DFT results

HISS run on V_Ge near the interface of SiO2 on strain-relaxed Si0.25Ge0.75(001), d_int = 4.7 Å in Si0.25Ge0.75 (interface #2), 1NN shell: 3 Ge, 1 Si (remark: one site in one model; one charge is only metastable; a nearby site is lower; a lower state of another sort isn't counted; includes a wider rearrangement of the stack; the carrier is trapped on other atoms nearby; the same calculation in HSE06 missed its lab check) finished: transition level above valence band of Si0.25Ge0.75 (+1/0) = -0.10 eV